According to rev-vdW-DF2, RuHCl₃* → RuCl₃* + H* on the Al-terminated RuAl(100) surface has a d(Ru–H) at the transition state for the bond being cleaved of 2.05 Å, an absolute value of the transition-state imaginary frequency, frozen slab of 508 1/cm, a transition-state net Bader charge of the adsorbate of -3.04 e and a zero-point energy correction to the forward activation energy of -0.11 eV.